Crystal  Functional  Remark  Minimum P–Mo distance for defect charge -1 [Å]  P Bader charge, charge state -1 [e]
P on S's site in free-standing monolayer MoS2 (2H) under 2% biaxial tension  HSE06 hybrid DFT  such sites, shapes and spins missed their lab check  2.45  -0.45